DFT results

compound & case & theory & remark & singlet–triplet splitting ΔE$_{ST}$ (singlet minus triplet, no ZPE) [eV] \\
\hline
gaseous W(O)H⁺ & triplet, cation of: hydridooxotungsten & B2GP-PLYP-D3(BJ)//ωB97X-D3(BJ) & the singlet is spin-contaminated, so the true gap is probably about twice this & 0.33 \\
gaseous SI⁺ & triplet, cation of: sulfur monoiodide & PBE0-D3(BJ)//ωB97X-D3(BJ) & the singlet is spin-contaminated, so the true gap is probably about twice this & 0.25 \\
gaseous NbCl4⁻ & triplet, anion of: niobium tetrachloride & B2GP-PLYP-D3(BJ)//ωB97X-D3(BJ) & the singlet is spin-contaminated, so the true gap is probably about twice this & 0.37 \\
gaseous Si(NH3) & name: amminesilicon & ωB97M-V//ωB97X-D3(BJ) & the singlet is spin-contaminated, so the true gap is probably about twice this & 0.33 \\
gaseous WBr3⁺ & triplet, cation of: tungsten tribromide & PBE0-D3(BJ)//ωB97X-D3(BJ) & the singlet is spin-contaminated, so the true gap may differ much; a ground state's spin is unsure & 0.16 \\
gaseous SnH⁻ & triplet, anion of: tin monohydride & B2GP-PLYP-D3(BJ)//ωB97X-D3(BJ) & the singlet is spin-contaminated, so the true gap is probably about twice this & 0.22 \\
gaseous ZrCl2 & name: zirconium dichloride & PBE0-D3(BJ)//ωB97X-D3(BJ) & the singlet is spin-contaminated, so the true gap is probably about twice this & 0.17 \\
gaseous In(AsH3)⁻ & triplet, anion of: (arsine)indium & B2GP-PLYP-D3(BJ)//ωB97X-D3(BJ) & the singlet is spin-contaminated, so the true gap is probably about twice this & 0.13 \\
gaseous Mo(NtBu)Cl⁺ & triplet, cation of: (tert-butylimido)chloromolybdenum & B2GP-PLYP-D3(BJ)//ωB97X-D3(BJ) & the singlet is spin-contaminated, so the true gap is probably about twice this; spin-contaminated & 0.05 \\
gaseous MoOCl(NMe2) & name: chloro(dimethylamido)oxomolybdenum & B2GP-PLYP-D3(BJ)//ωB97X-D3(BJ) & the singlet is spin-contaminated, so the true gap may differ much; a ground state's spin is unsure & 0.07 \\
gaseous TiHCl2⁻ & triplet, anion of: dichlorohydridotitanium & PBE0-D3(BJ)//ωB97X-D3(BJ) & the singlet is spin-contaminated, so the true gap is probably about twice this & 0.30 \\
gaseous NbF2Cl & name: chlorodifluoroniobium & ωB97M-V//ωB97X-D3(BJ) & the singlet is spin-contaminated, so the true gap may differ much & 0.19 \\